Computed values

At the evGW@r²SCAN level, HfAg2Cl6 [R-3] shows a calculated Eg (direct) of 6.201 eV.